hexagonal tripotassium antimonide, 3 GPa; HSE06; calculated band gap: 1.27 eV [lab value: K3Sb (hexagonal, Na3As type, P63/mmc): band gap 1.1 eV (n-type)]
Sn (Pm-3m), at 4 GPa; PBEsol; calculated band gap: 0.00 eV [lab value: Sn (α (gray tin)) at ambient pressure: band gap 0.0 eV]
ordered ZnS0.5Se0.5 (P-4m2), (001) in-plane biaxial strain of +1.5%, no out-of-plane cell relaxation; HSE06@PBE; calculated band gap: 2.39 eV
ordered RuSn0.75Si0.25 (R3), in the Ru4Ge3Si lattice; PBEsol; calculated band gap: 0.00 eV
Cu4OS (P-43m), -1% strain applied along the [111] axis; GW (G₀W₀@LDA); calculated band gap: 1.73 eV
AsAl2BN4 (Cm); GW (G₀W₀@PBE); calculated band gap: 1.30 eV
tantalum hemihydride (Ta2H) (C2/m), in the V2H lattice; PBE; calculated band gap: 0.00 eV
WMo3O12 (Pm), -2.4% uniaxial strain along [100]; rev-vdW-DF2; calculated band gap: 0.78 eV